With transition-state theory on r2SCAN+rVV10 with PBEsol's prefactor, we obtain for an isolated Ru adatom at the B step of Ru(0001) (triangular microfacet) whose edge row has Al in every third site (remark: this method missed its lab check on barriers; the program warned about an electronic state; functionals disagree on its spin; the slab's magnetism may be an artefact; the added element's arrangement is assumed) a rate constant k(25 °C) per path for descent of the step by hopping of 2.1 s⁻¹, a rate constant k(100 °C) per path for descent of the step by hopping of 570 s⁻¹, a rate constant k(250 °C) per path for descent of the step by hopping of 330000 s⁻¹ and a rate constant k(400 °C) per path for descent of the step by hopping of 1.1e+07 s⁻¹.
Calculations on H_O at the 180° (21-30) domain wall in wurtzite ZnO (kinked IDB*, kink spacing 2½ cells, migrating by kink motion, charge state +1, one defect per 89 Å² of wall) with r2SCAN+rVV10 (remark: not checked against measurements) yield an activation energy for motion of an equal area of pristine domain wall of 0.491 eV.